mBEEF run on Ca2LaIr [Pnma], (100) slab, 3.8-Å-thick slab finished: work function = 2.71 eV